r2SCAN run on Al at the Mo(110)/TaN(0001) coincidence interface with Ta-terminated WC-type TaN, 1 solute per 1.05 nm², 15:14 surface unit cell match, twist angle 0.4°, TaN strain 1.4% and -0.7% (remark: this method missed its lab check; an idealized interface, with no sites tried inside the TaN; the host has moments that may be an artifact) finished: ΔW_sep per solute atom (Rice-Wang), solute on the Mo fracture surface, negative for embrittlement = -0.62 eV, solute-induced change in work of separation, with the solute on the Mo side after fracture = -0.09 J/m²
RPBE run on hcp-Ru STGB (11-22)[1-100] with P solute, solute coverage of one atom per 0.95 nm² (remark: only its sign in r2SCAN was checked against measurements) finished: effect of solute on work of separation, per solute atom, Rice-Wang (positive = cohesion-enhancing, negative = embrittling), ground-state solute site on either fracture surface = -2.38 eV
r2SCAN run on interstitial H at the Σ9 (221)[1-10] symmetric tilt grain boundary in CsCl-type RuAl, one solute atom per 0.80 nm² (remark: not checked against measurements) finished: Rice-Wang change in work of separation per solute atom, solute left in its as-cleaved position (negative if embrittling) = -0.54 eV, work of separation with solute minus that without, per area (solute not moved to another surface site after cleavage) = -0.11 J/m², bulk-to-free-surface segregation energy of an interstitial solute in RuAl, solute left as cleaved (negative ⇒ segregation favoured) = -0.99 eV
PBEsol run on Ti at the Ru(0001)/bcc Ta(110) coincidence interface, one impurity atom per 0.76 nm², near-coincidence match of 6:5 surface cells, in-plane rotation 19.5°, misfit accommodated by straining the tantalum 0.2% and -1.8% (remark: the same calculation in r2SCAN missed its lab check; an idealized interface, with no sites tried inside the Ta; the conductor would break within itself first) finished: ΔW_sep per solute atom (Rice-Wang), solute on the Ru fracture surface, negative for embrittlement = -0.20 eV
RPBE run on Cl substituting for Ti at the coincidence interface of C54 TiSi2(001) with Ru(0001), one solute atom every 0.79 nm², ruthenium strained 2% and 1.4% to fit a 1:3 ratio of surface cells at 29.9° rotation, in the setting with a shortest and c longest (remark: the same calculation in r2SCAN missed its lab check; an idealized interface, with no sites tried inside the Ru; the conductor would break within itself first) finished: ΔW_sep per solute atom (Rice-Wang), solute on the TiSi2 fracture surface, negative for embrittlement = -5.57 eV
RPBE run on Al at the Σ3 (111)[1-10] symmetric tilt grain boundary in fcc Cu, one solute atom per 0.66 nm² (remark: only its sign in r2SCAN was checked against measurements) finished: effect of solute on work of separation, per solute atom, Rice-Wang (positive = cohesion-enhancing, negative = embrittling), ground-state solute site on either fracture surface = -0.04 eV
RPBE run on Cl substituting for Ti at the coherent interface of C54 TiSi2(001) with O-terminated α-quartz SiO2(0001), one solute atom per 0.59 nm², matched at 1:1 surface cells, rotated by 0.1°, SiO2 strained by -2.9% and -3.4%, with a the shortest axis and c the longest (remark: the same calculation in r2SCAN missed its lab check; an idealized interface, with no sites tried inside the SiO2; the fracture surfaces are metastable; the host has moments that may be an artifact; the conductor would break within itself first; the bare oxygen-rich face may have a lower form) finished: ΔW_sep per solute atom (Rice-Wang), solute on the TiSi2 fracture surface, negative for embrittlement = -2.94 eV
r2SCAN run on N segregant at the Σ11 (113)[1-10] STGB in fcc Rh, solute coverage of one atom per 0.84 nm² (remark: only its sign was checked against measurements) finished: effect of solute on work of separation, per solute atom, Rice-Wang (positive = cohesion-enhancing, negative = embrittling), ground-state solute site on either fracture surface = -1.75 eV, change in ideal work of separation per area, solute in its most stable free-surface site on either side = -0.33 J/m²
r2SCAN run on P at the coincidence-lattice interface between Rh(111) and Si-terminated 3C-SiC(111), 1 solute per 0.75 nm², 4:3 surface unit cell match, twist angle 30°, SiC strain 0.7% and 0.7% (remark: this method missed its lab check; an idealized interface, with no sites tried inside the SiC; the conductor would break within itself first) finished: ΔW_sep per solute atom (Rice-Wang), solute on the Rh fracture surface, negative for embrittlement = -1.16 eV, solute-induced change in work of separation, with the solute on the Rh side after fracture = -0.25 J/m²
rev-vdW-DF2 run on interstitial H at the coincidence interface of Si-terminated CoSi2(111) with two sheets of graphene, interfacial area of 1.10 nm² per solute, 3:7 surface-cell matching, rotated 10.9°, strains of 0.1% and 0.1% applied to the graphene (remark: the same calculation in r2SCAN missed its lab check; an idealized interface, with no sites tried inside the graphene) finished: ΔW_sep per solute atom (Rice-Wang), solute on the CoSi2 fracture surface, negative for embrittlement = 0.01 eV
RPBE run on Zr substituting for Ni at the Σ9 (221)[1-10] symmetric tilt grain boundary in CsCl-type NiAl, one solute atom per 0.74 nm² (remark: not checked against measurements; a lower, rearranged form isn't counted; the cut leaves faces that lie above the crystal's plain ones) finished: Rice-Wang change in work of separation per solute atom, solute left in its as-cleaved position (negative if embrittling) = -0.82 eV
r2SCAN run on N at the coincidence interface of Ru(0001) with Ti-terminated TiN(111), one solute atom per 1.01 nm², matched at 16:13 surface cells, rotated by 13.9°, TiN strained by 0.3% and 0.3% (remark: this method missed its lab check; an idealized interface, with no sites tried inside the TiN; the conductor would break within itself first) finished: ΔW_sep per solute atom (Rice-Wang), solute on the TiN fracture surface, negative for embrittlement = -1.49 eV, change in ideal work of separation per unit area on solute segregation, solute remaining on the TiN surface = -0.24 J/m²